DFT results

Calculations on the etch step H2O2(g) → H2O (near the surface, with no covalent bond to it) + O (on the site's own Ge and its neighbour Si), with the surface's Ge-Si (the named bond) parted (the first reaction of H2O2 near the Ge-Si dimer bond of (*Si)2(*SiH)GeH; Ge in place of the reacting Si atom) on Si(100)(2×1)-H, one H atop each dimer atom (1.18 nm² cell) with HSE06-D3(BJ)//r2SCAN+rVV10 (remark: r2SCAN+rVV10 missed its lab check on barriers; another bond may react more easily) yield a reaction barrier with respect to the adsorbed reactant of 1.08 eV, a transition-state energy relative to the separated reactants of 0.88 eV, a reverse activation energy of 5.41 eV and an E_a,overall (largest rise from any state to a later one) of 1.08 eV. Calculations on the reaction O-H* + IMe → O* and (IMe·H)* (IMe = 1,3-dimethylimidazol-2-ylidene) on methylated a-SiO2 (SiOCH model) with 2.8 Si-CH3 and 1.4 OH per nm² (1.45 nm² cell) with ωB97M-V//r2SCAN+rVV10 (remark: r2SCAN+rVV10 missed its lab check on barriers; one patch of a glass that a learned potential made; the slab may have a lower form) yield an energy barrier with respect to the adsorbed state of 0.04 eV and a transition-state energy relative to the separated reactants of -1.15 eV. Calculations on the reaction AsH3(g) → AsH2* + H* (dissociative adsorption) at the two atoms of one dimer (bare Ge and bare Ge) on H/Si(001)-(2×1), H-covered everywhere but the reaction site (2.36 nm² cell) with r2SCAN+rVV10 (remark: this method missed its lab check on barriers) yield an activation energy with respect to the adsorbed reactant of 0.61 eV, a transition-state energy relative to the separated reactants of -0.15 eV and a reverse activation energy of 1.88 eV. With r2SCAN+rVV10, we obtain for the reaction N-H* + HfCl4 → N-HfCl3* + HCl on β-Si3N4(0001) with 6.0 OH and 6.0 NH per nm² (1.50 nm² cell) (remark: this method missed its lab check on barriers; a higher saddle may lie on the way; a lower path may exist; includes a surface proton's move; other bonds change too; the slab has a lower form) an energy barrier with respect to the adsorbed state of 2.62 eV.